First-principles data

PBEsol run on Pt3Ni3Cd2 (Pmmm) (remark: without LO-TO splitting) finished: ω_max(Γ) = 222 cm^-1
PBEsol run on NPtSSc (P4/mmm, no. 123) (remark: without LO-TO splitting) finished: ω_max(Γ) = 359 cm^-1
rev-vdW-DF2 run on Cl2Sr2Te (R-3m, no. 166) (remark: without LO-TO splitting) finished: ω_max(Γ) = 189 cm^-1
LDA run on S2Zr, free-standing 2D crystal (remark: without LO-TO splitting) finished: ω_max(Γ) = 349 cm^-1
HSE06+D3(BJ) run on HS2V (R3m, no. 160) (remark: without LO-TO splitting) finished: ω_max(Γ) = 1411 cm^-1
MACE-MPA-0 (machine-learned potential) run on AsGaInP (Pmn2_1, no. 31) (remark: without LO-TO splitting) finished: ω_max(Γ) = 335 cm^-1
PET-OMat-S (machine-learned potential) run on Pd5CuAg4 (P4/mmm) (remark: without LO-TO splitting) finished: ω_max(Γ) = 214 cm^-1
PET-OMAD-S (machine-learned potential) run on PdPtSeTe3 (P3m1, no. 156) (remark: without LO-TO splitting) finished: ω_max(Γ) = 193 cm^-1
PBEsol run on AuCaGeZn2 (I4mm, no. 107) (remark: without LO-TO splitting) finished: ω_max(Γ) = 218 cm^-1
GFN1-xTB (tight binding) run on Ge3Si (P2_1/m, no. 11), (001) in-plane biaxial strain of +2% (remark: without LO-TO splitting) finished: ω_max(Γ) = 396 cm^-1
PBEsol run on AgAuZnSiTe4 (I-4) (remark: without LO-TO splitting) finished: ω_max(Γ) = 331 cm^-1
PBEsol run on CsIO3 (R3m, no. 160), (0001) in-plane biaxial strain of -1.6% (remark: without LO-TO splitting) finished: ω_max(Γ) = 701 cm^-1
PET-OMAD-S (machine-learned potential) run on C2MgSiTi4 (P-6m2, no. 187) (remark: without LO-TO splitting) finished: ω_max(Γ) = 661 cm^-1
PBEsol run on Mg7PbS6Se2 (P3m1, no. 156) (remark: without LO-TO splitting) finished: ω_max(Γ) = 390 cm^-1
PET-MAD-S 1.6 (machine-learned potential) run on Ga3BNAs3 (Cm) (remark: without LO-TO splitting) finished: ω_max(Γ) = 771 cm^-1
PET-MAD-S 1.6 (machine-learned potential) run on K2Au2HfTe4 (C222) (remark: without LO-TO splitting) finished: ω_max(Γ) = 193 cm^-1
rigid-ion Morse (force field) run on Ba2Sc2O5 (C2/m) (remark: without LO-TO splitting) finished: ω_max(Γ) = 753 cm^-1
PBEsol run on AgAl2Pd6 (Fmmm, no. 69) (remark: without LO-TO splitting) finished: ω_max(Γ) = 292 cm^-1
MACE-MPA-0 (machine-learned potential) run on AlMn5Ni6 (Immm, no. 71) (remark: without LO-TO splitting) finished: ω_max(Γ) = 303 cm^-1
SevenNet-l3i5 (machine-learned potential) run on Cl6ITl (R-3m, no. 166) (remark: without LO-TO splitting) finished: ω_max(Γ) = 277 cm^-1
GFN1-xTB (tight binding) run on SiSn (P6_3mc, no. 186), (0001) in-plane biaxial strain of +3%, no out-of-plane cell relaxation (remark: without LO-TO splitting) finished: ω_max(Γ) = 331 cm^-1
PET-OMat-S (machine-learned potential) run on LaYMn2CSi2 (Cm) (remark: without LO-TO splitting) finished: ω_max(Γ) = 751 cm^-1
PBEsol run on BeRuSi (I4mm) (remark: without LO-TO splitting) finished: ω_max(Γ) = 556 cm^-1
PBEsol run on Mn2HgS2Te (Imm2) (remark: not the ground state; without LO-TO splitting) finished: ω_max(Γ) = 283 cm^-1